Computed values

At the r2SCAN+rVV10+SOC level, Zr4Ag3AuZn8 [Imm2] (remark: doubtful: it includes the strain energy of another functional's geometry) shows a formation energy referenced to the Cmcm phases of ZrAuZn2 and ZrAgZn2 of 1.591 meV per atom.